Calculated properties

r2SCAN predicts that Ge<sub>3</sub>Ni<sub>2</sub>Pt<sub>2</sub>Si (#6) has a density of 10.73 g/cm³, a mean distance to the nearest neighbour of 2.380 Å, a lattice constant a of 5.400 Å, a lattice constant b of 3.569 Å, a lattice constant c of 6.050 Å and a β of the conventional cell of 90.08 °.

PBE predicts that mercury telluride (#194) has a density of 7.205 g/cm³, a mean distance to the nearest neighbour of 2.811 Å and a shortest distance from Hg to another atom of 2.811 Å. When HgTe (F-43m) is measured, the density is 8.079 g/cm³ (single crystal, 290 K).

LDA gives Ga<sub>4</sub>S<sub>3</sub>Te<sub>3</sub> (#71) a density of 5.987 g/cm³, a mean distance to the nearest neighbour of 2.603 Å, a lattice constant a of 3.726 Å, a lattice constant b of 5.604 Å, a lattice constant c of 20.14 Å and a mean distance from the Ga site to its 6 nearest neighbours of 2.738 Å.

PBE predicts that AgAl (#12) has a density of 6.589 g/cm³, a mean distance to the nearest neighbour of 2.783 Å, a lattice constant a of 9.734 Å, a lattice constant b of 2.941 Å, a lattice constant c of 4.787 Å and a β of the conventional cell of 97.25 °.

PBEsol predicts that Co<sub>5</sub>Ni<sub>2</sub>Pt<sub>3</sub> (#156) has a density of 13.63 g/cm³, a mean distance to the nearest neighbour of 2.472 Å, a lattice constant a of 2.602 Å, a lattice constant c of 20.72 Å and a mean distance from the Ni site to its 12 nearest neighbours of 2.524 Å.

PBEsol gives NaPb<sub>3</sub> (#123) a density of 9.397 g/cm³ and a mean distance from the Na site to its 12 nearest neighbours of 3.429 Å.

PBEsol gives NbO<sub>4</sub>V (#109) a density of 5.338 g/cm³, a mean distance to the nearest neighbour of 1.949 Å, a lattice constant a of 6.625 Å, a lattice constant c of 5.892 Å and a mean distance from the Nb site to its 6 nearest neighbours of 1.998 Å.

PBEsol gives CoFeLa<sub>2</sub>O<sub>6</sub> (#12) a density of 7.358 g/cm³, a mean distance to the nearest neighbour of 2.012 Å, a lattice constant a of 7.622 Å, a lattice constant b of 7.585 Å, a lattice constant c of 7.630 Å and a β of the conventional cell of 90.91 °.

PBEsol predicts that Ag<sub>3</sub>AsLi<sub>3</sub>P (#156) has a density of 5.740 g/cm³, a mean distance to the nearest neighbour of 2.567 Å, a lattice constant a of 4.387 Å, a lattice constant c of 7.817 Å and a mean distance from the Ag site to its first shell of neighbours of 2.859 Å.

PBE gives GeMg<sub>2</sub>O<sub>4</sub>Zn (#38) a density of 3.734 g/cm³, a mean distance to the nearest neighbour of 2.008 Å, a lattice constant a of 3.346 Å, a lattice constant b of 8.044 Å, a lattice constant c of 8.282 Å and a mean distance from the Ge site to its 4 nearest neighbours of 2.184 Å.

PBE gives fcc molybdenum a density of 9.957 g/cm³, a mean distance to the nearest neighbour of 2.829 Å, a lattice constant a of 4.000 Å and a mean distance from the Mo site to its 12 nearest neighbours of 2.829 Å. In experiments on Mo (bc cubic, Im-3m), the density is 10.2 g/cm³ (293 K).

PBE predicts that Ag<sub>2</sub>AuIn<sub>3</sub>Sn<sub>2</sub> (#6) has a density of 8.410 g/cm³, a mean distance to the nearest neighbour of 2.834 Å, a lattice constant a of 5.690 Å, a lattice constant b of 4.533 Å, a lattice constant c of 7.614 Å and a β of the conventional cell of 91.10 °.

rev-vdW-DF2 gives MoNbSeTe<sub>3</sub> (#156) a density of 7.274 g/cm³, a mean distance to the nearest neighbour of 2.710 Å, a lattice constant a of 3.533 Å, a lattice constant c of 13.74 Å and a mean distance from the Nb site to its 6 nearest neighbours of 2.787 Å.

PBE predicts that C<sub>6</sub>Si<sub>3</sub>Ta<sub>2</sub>W (#156) has a density of 7.967 g/cm³, a mean distance to the nearest neighbour of 1.967 Å, a lattice constant a of 3.189 Å, a lattice constant c of 16.61 Å and a mean distance from the W site to its 4 nearest neighbours of 2.064 Å.

PBE gives barium aluminum tantalate (#123) a density of 7.303 g/cm³, a mean distance to the nearest neighbour of 2.148 Å, a lattice constant a of 4.033 Å, a lattice constant c of 8.090 Å and a mean distance from the Ba site to its 12 nearest neighbours of 2.860 Å.

PBEsol predicts that O<sub>8</sub>SnZr<sub>3</sub> (#221) has a density of 6.614 g/cm³, a mean distance to the nearest neighbour of 2.196 Å, a lattice constant a of 5.074 Å and a mean distance from the Sn site to its 8 nearest neighbours of 2.195 Å.